First-principles data

HSE06 gives tetragonal Al3Ru4Ta [No. 123] (remark: without LO-TO splitting) a highest Γ-point phonon frequency of 363 1/cm.
MACE-MPA-0 (machine-learned potential) gives cubic NiBa4 [No. 221] (remark: without LO-TO splitting) a highest Γ-point phonon frequency of 97 1/cm.
rVV10 predicts that monoclinic C7H4F2Se [No. 11] (remark: without LO-TO splitting) has a highest Γ-point phonon frequency of 3112 1/cm.
PBEsol+D3 predicts that orthorhombic Hg5MgS6 [No. 21] (remark: without LO-TO splitting) has a highest Γ-point phonon frequency of 369 1/cm.